Computed values

We ran HSE06 on LuBi₃O₆ (R3̄, #148) and found that its E_f is -1.7 eV/atom.

When CaYAlSiO₆ (Pc, #7) is calculated with r2SCAN, the bulk modulus K is 219 GPa.

When the gadolinium cuprate (103) surface (I4/mmm, #139) is calculated with r2SCAN+U+rVV10, the surface formation energy is 1.3 J/m².

When potassium tetrachlorostannate(II) (Cc, #9) is calculated with derived from HSE06, and from the study of self-trapping (r2SCAN+rVV10, with the carrier's self-interaction removed), the calculated band gap minus the self-trapped hole level depth is 2.11 eV.